formula	symmetry	functional	result
lutetium monogermanide	Cmcm	r²SCAN	current spin polarization (I_maj − I_min)/(I_maj + I_min) 0.0 %
CaYSi2	Amm2	r²SCAN	current spin polarization (I_maj − I_min)/(I_maj + I_min) 0.0 %
cubic Laves phase LaRh2	-	r²SCAN	current spin polarization (I_maj − I_min)/(I_maj + I_min) 0.0 %
KBaPt2P2	P-3m1	r²SCAN	current spin polarization (I_maj − I_min)/(I_maj + I_min) 0.0 %; smallest principal plasma frequency 0.55 eV; highest Drude plasma frequency along any direction 6.59 eV; resistivity × mean free path (ρλ) 12.4 10⁻¹⁶ Ω m²; product of bulk resistivity and mean free path along the most favourable axis 8.3 10⁻¹⁶ Ω m²; worst-axis ρλ product 735.8 10⁻¹⁶ Ω m²
tetragonal MnFeAs	P4/nmm	r²SCAN	current spin polarization (I_maj − I_min)/(I_maj + I_min) 0.0 %; smallest principal plasma frequency 0.15 eV; highest Drude plasma frequency along any direction 1.06 eV; resistivity × mean free path (ρλ) 238.6 10⁻¹⁶ Ω m²; product of bulk resistivity and mean free path along the most favourable axis 161.6 10⁻¹⁶ Ω m²; rms Fermi velocity 3.47 10⁵ m/s
ZrMoSi	Pnma	r²SCAN	current spin polarization (I_maj − I_min)/(I_maj + I_min) 0.0 %; smallest principal plasma frequency 2.55 eV; highest Drude plasma frequency along any direction 3.28 eV; resistivity × mean free path (ρλ) 21.9 10⁻¹⁶ Ω m²; product of bulk resistivity and mean free path along the most favourable axis 18.3 10⁻¹⁶ Ω m²; worst-axis ρλ product 27.7 10⁻¹⁶ Ω m²
InTa2S4	R-3m	r2SCAN+rVV10	current spin polarization (I_maj − I_min)/(I_maj + I_min) 0.0 %; rms Fermi velocity 4.29 10⁵ m/s; smallest principal plasma frequency 0.85 eV; resistivity × mean free path (ρλ) 19.7 10⁻¹⁶ Ω m²; product of bulk resistivity and mean free path along the most favourable axis 13.5 10⁻¹⁶ Ω m²; worst-axis ρλ product 238.1 10⁻¹⁶ Ω m²
Ag7O8	Fm-3m	r²SCAN	current spin polarization (I_maj − I_min)/(I_maj + I_min) 0.0 %; smallest principal plasma frequency 2.39 eV; highest Drude plasma frequency along any direction 2.39 eV; resistivity × mean free path (ρλ) 23.4 10⁻¹⁶ Ω m²; product of bulk resistivity and mean free path along the most favourable axis 23.4 10⁻¹⁶ Ω m²; worst-axis ρλ product 23.4 10⁻¹⁶ Ω m²
NaLaRhH6	Pmmm	PBEsol	current spin polarization (I_maj − I_min)/(I_maj + I_min) 0.0 %; ω_p,max/ω_p,mid 3.5
Li7Pb2	P-3m1	r²SCAN	current spin polarization (I_maj − I_min)/(I_maj + I_min) 0.0 %; smallest principal plasma frequency 2.62 eV; highest Drude plasma frequency along any direction 4.15 eV; resistivity × mean free path (ρλ) 24.7 10⁻¹⁶ Ω m²; product of bulk resistivity and mean free path along the most favourable axis 20.3 10⁻¹⁶ Ω m²; worst-axis ρλ product 43.5 10⁻¹⁶ Ω m²
Os2Be	I4/mmm	PBEsol	current spin polarization (I_maj − I_min)/(I_maj + I_min) 0.0 %
YAuPb	F-43m	PBE	current spin polarization (I_maj − I_min)/(I_maj + I_min) 0.0 %
Sr2Pr5Pt7	Pnma	r2SCAN+rVV10	current spin polarization (I_maj − I_min)/(I_maj + I_min) 0.0 %; rms Fermi velocity 3.37 10⁵ m/s; resistivity × mean free path (ρλ) 28.6 10⁻¹⁶ Ω m²; product of bulk resistivity and mean free path along the most favourable axis 20.3 10⁻¹⁶ Ω m²; highest Drude plasma frequency along any direction 3.02 eV
CaCu4Ga	P-6m2	r²SCAN	current spin polarization (I_maj − I_min)/(I_maj + I_min) 0.0 %; smallest principal plasma frequency 5.53 eV; highest Drude plasma frequency along any direction 7.92 eV; resistivity × mean free path (ρλ) 10.6 10⁻¹⁶ Ω m²; product of bulk resistivity and mean free path along the most favourable axis 7.5 10⁻¹⁶ Ω m²; worst-axis ρλ product 13.3 10⁻¹⁶ Ω m²
ScFe2Ir5	I4/mmm	r²SCAN	current spin polarization (I_maj − I_min)/(I_maj + I_min) 0.0 %; smallest principal plasma frequency 2.05 eV; highest Drude plasma frequency along any direction 3.00 eV; resistivity × mean free path (ρλ) 18.2 10⁻¹⁶ Ω m²; product of bulk resistivity and mean free path along the most favourable axis 15.3 10⁻¹⁶ Ω m²; worst-axis ρλ product 29.3 10⁻¹⁶ Ω m²
Y2Ru2I	P63/mmc	r2SCAN+rVV10	current spin polarization (I_maj − I_min)/(I_maj + I_min) -20 %; rms Fermi velocity 3.60 10⁵ m/s; smallest principal plasma frequency 0.58 eV; resistivity × mean free path (ρλ) 40.4 10⁻¹⁶ Ω m²; product of bulk resistivity and mean free path along the most favourable axis 27.8 10⁻¹⁶ Ω m²; worst-axis ρλ product 429.0 10⁻¹⁶ Ω m²
Cu2MnSb	R-3m	r²SCAN	current spin polarization (I_maj − I_min)/(I_maj + I_min) 0.0 %; smallest principal plasma frequency 4.62 eV; highest Drude plasma frequency along any direction 6.07 eV; resistivity × mean free path (ρλ) 12.5 10⁻¹⁶ Ω m²; product of bulk resistivity and mean free path along the most favourable axis 9.5 10⁻¹⁶ Ω m²; worst-axis ρλ product 14.9 10⁻¹⁶ Ω m²
Li4Cd5As5	R3m	r²SCAN	current spin polarization (I_maj − I_min)/(I_maj + I_min) 0.0 %; smallest principal plasma frequency 1.82 eV; highest Drude plasma frequency along any direction 2.23 eV; resistivity × mean free path (ρλ) 47.2 10⁻¹⁶ Ω m²; product of bulk resistivity and mean free path along the most favourable axis 40.7 10⁻¹⁶ Ω m²; worst-axis ρλ product 69.0 10⁻¹⁶ Ω m²
In13N3	R3m	r2SCAN+rVV10	current spin polarization (I_maj − I_min)/(I_maj + I_min) 0.0 %; rms Fermi velocity 10.71 10⁵ m/s; smallest principal plasma frequency 2.06 eV; resistivity × mean free path (ρλ) 18.9 10⁻¹⁶ Ω m²; product of bulk resistivity and mean free path along the most favourable axis 13.5 10⁻¹⁶ Ω m²; worst-axis ρλ product 95.6 10⁻¹⁶ Ω m²
Hf5H3	R-3m	PBEsol	current spin polarization (I_maj − I_min)/(I_maj + I_min) 0.0 %; ω_p,mid/ω_p,min 3.3
NaGe6As6	C2/m	r2SCAN+rVV10	current spin polarization (I_maj − I_min)/(I_maj + I_min) 0.0 %; rms Fermi velocity 4.33 10⁵ m/s; smallest principal plasma frequency 1.74 eV; resistivity × mean free path (ρλ) 38.7 10⁻¹⁶ Ω m²; product of bulk resistivity and mean free path along the most favourable axis 24.2 10⁻¹⁶ Ω m²; worst-axis ρλ product 67.9 10⁻¹⁶ Ω m²
TlCu2S2	I4/mmm	r²SCAN	current spin polarization (I_maj − I_min)/(I_maj + I_min) 0.0 %
IrPt4Al2Si	Pbam	r²SCAN	current spin polarization (I_maj − I_min)/(I_maj + I_min) 0.0 %; smallest principal plasma frequency 3.16 eV; highest Drude plasma frequency along any direction 3.45 eV; resistivity × mean free path (ρλ) 21.7 10⁻¹⁶ Ω m²; product of bulk resistivity and mean free path along the most favourable axis 19.9 10⁻¹⁶ Ω m²; worst-axis ρλ product 24.5 10⁻¹⁶ Ω m²
TaRh2B2	P31	r²SCAN	current spin polarization (I_maj − I_min)/(I_maj + I_min) 0.0 %; smallest principal plasma frequency 1.66 eV; highest Drude plasma frequency along any direction 1.89 eV; resistivity × mean free path (ρλ) 33.4 10⁻¹⁶ Ω m²; product of bulk resistivity and mean free path along the most favourable axis 29.5 10⁻¹⁶ Ω m²; worst-axis ρλ product 35.7 10⁻¹⁶ Ω m²